Compound	System	Functional	Remark	Result
pristine Ru(0001)	(2,4-dimethylpentadienyl)(ethylcyclopentadienyl)ruthenium adsorbed on a full inhibitor layer of (dimethylamino)trimethylsilane (bound by SiMe3(NMe2) → SiC5H14N* + ½ H2; 1.9 per nm²), less one molecule per cell,, supercell area of 1.57 nm²	transition-state theory on optB88-vdW//r2SCAN+rVV10	not checked against measurements; with estimated vibrations	Arrhenius activation energy of molecular desorption (250 °C) 1.21 eV; log10 of the rate constant of molecular desorption in s⁻¹ (150 °C) 4.5; log10 of the rate constant of molecular desorption in s⁻¹ (250 °C) 7.3; log10 of the rate constant of molecular desorption in s⁻¹ (350 °C) 9.1
pristine Mo(110)	MoO2Cl2 adsorbed on a full inhibitor layer of trimethoxy(phenyl)silane (bound by SiPh(OMe)3 → SiC9H13O3* + ½ H2; 1.3 per nm²), less one molecule per cell,, supercell area of 1.54 nm²	transition-state theory on rev-vdW-DF2//r2SCAN+rVV10	not checked against measurements; with estimated vibrations	Arrhenius activation energy of molecular desorption (400 °C) 4.83 eV; log10 of the rate constant of molecular desorption in s⁻¹ (250 °C) -28.4; log10 of the rate constant of molecular desorption in s⁻¹ (400 °C) -18.0; log10 of the rate constant of molecular desorption in s⁻¹ (550 °C) -11.4